First-principles data

Compound, Symmetry, Case, Theory, Computed band gap [eV]
NbPSe, No. 129, on the lattice of UPSe, HSE, 0.00